compound  space group  functional  formation energy from the elements [eV atom⁻¹]  experimental value
manganomanganic oxide  #141  r2SCANh  -2.13  formation enthalpy = -1387.8 kJ/mol (298 K)